Task: estimate the r2SCAN result for YCu7O12 (yttrium copper oxide) (Im-3).
Answer: density of states within about 0.4 eV of the Fermi energy 0.355 states/eV per atom